First-principles data

hafnium silicide Hf₃Si₂ [P4/mbm, #127], neutral V_Si center, Si-rich | DFT-r2SCAN | formation enthalpy 3.60 eV
molybdenum palladium nitride Mo₃Pd₂N [P4₁32, #213], neutral V_Mo center, Mo-rich | DFT-r2SCAN | formation enthalpy 2.42 eV
barium strontium iridium oxide Ba₃SrIr₂O₉ [C2/c, #15], neutral V_O center, site 8f at 0.04 0.18 0.1, O-rich | DFT-r2SCAN | formation enthalpy 2.54 eV
iron(III) oxide [Ia-3, #206], neutral V_O center, O-rich | r2SCAN+U | formation enthalpy 3.52 eV
Fe₃Co intermetallic [P4/mmm, #123], neutral V_Co center, Co-rich | DFT-r2SCAN | formation enthalpy 2.71 eV
double perovskite Ba2ScTaO6 [Fm-3m], neutral Ta vacancy, Ta-rich | DFT-r2SCAN | formation enthalpy 17.20 eV
TaMn2B4 [Immm], neutral Mn vacancy, Mn-rich | DFT-r2SCAN | formation enthalpy 2.64 eV
Y₃RuAl₃Sn₂ intermetallic [P-62m, #189], neutral V_Y center, Y-rich | DFT-r2SCAN | formation enthalpy 3.62 eV
wurtzite-stannite HgCu₂SiS₄, neutral V_Hg center, Hg-rich | DFT-r2SCAN | formation enthalpy 0.76 eV
mullite-type Ga₄Bi₂O₉, neutral V_Bi center, Bi-rich | DFT-r2SCAN | formation enthalpy 6.61 eV
scandium manganese gallium germanide Sc₃MnGa₃Ge₂ [P-62m, #189], neutral V_Mn center, Mn-rich | DFT-r2SCAN | formation enthalpy 0.71 eV
Sc₄MgPd₅ intermetallic [P4/mmm, #123], neutral V_Mg center, Mg-rich | DFT-r2SCAN | formation enthalpy 1.96 eV
Sc₇BCl₁₂ [R3, #146], neutral V_Cl center, site 9b at 0.05 0.18 0.85, Cl-rich | DFT-r2SCAN | formation enthalpy 4.36 eV
ErCoSi2 [Cmcm], neutral Si vacancy, site 4c at 0 0.75 0.25, Si-rich | DFT-r2SCAN | formation enthalpy 2.18 eV